Computed values

| compound | space group | case | functional | remark | result | experimental value |
|---|---|---|---|---|---|---|
| La3 Nb8 O24 | C2/m | neutral O monovacancy (V_{O}) | DFT (r2SCAN) | - | vacancy-induced Δμ_tot 0.00 μB | - |
| In1 La2 Zn5 | Amm2 | - | DFT (r2SCAN) | - | modulus of rigidity 42 GPa; E 103 GPa | - |
| B1 Mn1 Y1 | P4/nmm | - | DFT (r2SCAN) | the magnetic order is undecided | net magnetic moment μ 0.7 Bohr magnetons per atom | - |
| Co1 Mn1 O3 | R-3 | (10-14)-oriented surface | DFT (r2SCAN) | - | surface energy per unit area 1.3 J/m^2 | - |
| BaO3 | Aea2 | (100) surface | DFT (r2SCAN) | - | adsorption energy E_ads of H2O on a surface metal or metalloid cation -0.73 eV; adsorption energy E_ads of NH3 on a surface metal or metalloid cation -0.55 eV; E_ads(H2O) − E_ads(NH3) on a metal or metalloid ion -0.18 eV | - |
| O5 Te2 | P21 | - | r2SCAN+rVV10 | - | net magnetic moment μ 0.0 Bohr magnetons per atom | - |
| Nd5Ni6In11 | Cmmm | - | DFT (r2SCAN) | - | bulk modulus K 85 GPa | - |
| brannerite-type MnV2O6 | C2/m | - | r2SCAN+U | - | density 4.14 g/cm3; energy above the convex hull of competing phases -17 meV atom⁻¹ | - |
| As3 Sb1 Si2 Zn2 | C2 | - | r2SCANh | - | average volume per atom 23 Å³/atom | - |
| Mo3 Si4 | I4/mmm | interstitial Ne atom (Ne_{i}) | DFT (r2SCAN) | - | excess volume of the cell with one added Ne atom over the pristine cell 20.9 Å3; change in the cell's net magnetic moment due to a single neon interstitial 0.00 μB | - |
| brownmillerite (Ca2FeAlO5) | - | transition: Néel | r2SCAN+U fit to orders, Monte Carlo | - | Néel temperature from energy mapping 418 K | Néel temperature 333 K |
| Cd2Si(P2O7)2 | C2/c | - | DD-RSH-CAM with spin-orbit coupling | - | calculated difference between the lowest direct and fundamental band gaps (E_dir − E_g) in DD-RSH-CAM 0.07 eV | - |
| Ba2 S4 Sn1 | P21/c | - | r2SCAN, harmonic | - | minimum optical phonon frequency at q = 0 (r2SCAN, imaginary given as negative) 29 cm-1; highest optical phonon frequency at the Gamma point calculated with r2SCAN without LO/TO splitting 379 cm-1; minimum r2SCAN phonon frequency at cell-doubling zone-boundary points (negative if imaginary) 16 cm-1; r2SCAN most negative phonon frequency (0 if no imaginary modes) 0 cm-1; highest frequency in the r²SCAN phonon dispersion 383 cm-1; mode-averaged phonon frequency ω_avg from the r2SCAN meta-GGA 160 cm-1 | - |
| La4 Pb3 | I-43d | (310)-oriented surface | RPBE | - | E_ad of N using RPBE -2.23 eV | - |
| Sb1 Sn1 Te3 | R-3 | - | hybrid DFT (HSE06) | - | calculated smallest direct band-gap energy E_g,dir 0.29 eV; calculated band gap with SOC 0.11 eV | - |
| Bi2Fe4O9 | Pbam | - | hybrid DFT (HSE06) | - | calculated smallest direct band-gap energy E_g,dir 3.60 eV; density 6.36 g/cm3; energy above the convex hull of competing phases -17 meV atom⁻¹ | density 6.51 g/cm³ (orthorhombic, ceramic); Bi2Fe4O9 (Pbam): smallest direct gap 2.8 eV (film, optical) |
| Ni1 Te1 Y3 | C2/m | - | DFT (r2SCAN) | - | ΔH_f -0.8 eV per atom | - |
| Ni1 O1 | Fm-3m | (100)-oriented surface | the study of adsorption in HSE06 (starting from r2SCAN's structures) | - | hydrogen adsorption energy calculated with the HSE06 hybrid functional 1.07 eV | - |
| Al16BAs15S48 | Cm | - | optB86b-vdW | - | calculated E_gap 1.1 eV | - |
| chalcopyrite CuInSe2 | I-42d | no spin | DFT (r2SCAN) | - | ΔH_f -0.6 eV per atom | CuInSe2 (I-42d): formation enthalpy -200 kJ/mol |
| Pt3 Sc2 Sr1 | Pnma | - | DFT (r2SCAN) | - | modulus of rigidity 31 GPa; E 85 GPa | - |
| Fe2 K2 Na4 O5 | P42/mnm | neutral O monovacancy (V_{O}) | r2SCAN+U | - | vacancy-induced Δμ_tot 0.00 μB | - |
| Al1 Cu1 Mg1 | Imma | - | DFT (r2SCAN) | - | net magnetic moment μ 0.0 Bohr magnetons per atom | - |
| Mn2 O8 Sn3 | C2/m | - | r2SCAN+U | - | net magnetic moment μ 0.0 Bohr magnetons per atom | - |
| Ge1 Ho1 Na1 O4 | Pnma | (121)-oriented surface | DFT (r2SCAN) | - | surface energy per unit area 1.2 J/m^2 | - |
| Br1 I2 In1 | P1 | (11-1)-oriented surface | r2SCAN+rVV10 | - | surface energy per unit area 0.2 J/m^2 | - |
| Ba1 Cs3 Eu4 Mo8 O32 | F222 | - | DFT (r2SCAN) | - | calculated E_gap 0.0 eV | - |
| Bi1 Sn2 Sr5 | I4/mcm | - | DFT (PBEsol) | the magnetic order is undecided | maximum local magnetic moment 0.02 μB; magnetisation μ_0M 0.01 T; absolute DOS spin polarization at E_F 9 % | - |
| Co3 Mn4 | I4/mmm | - | DFT (r2SCAN) | - | root-mean-square band velocity at E_F 2.09 10⁵ m/s; Drude plasma frequency for E ∥ a 2.29 eV; ω_p (E ∥ b) 2.29 eV; plasma frequency ω_p along c 1.27 eV | - |
| Sr3MgTa2O9 | P-3m1 | - | DFT (r2SCAN) | - | average volume per atom 13 Å³/atom | - |
| ScAsTe | Pnma | (101) surface | DFT (r2SCAN) | - | surface energy per unit area 0.5 J/m^2 | - |
| CrB-type CaSi | - | - | DFT (r2SCAN) | - | net magnetic moment μ 0.0 Bohr magnetons per atom | - |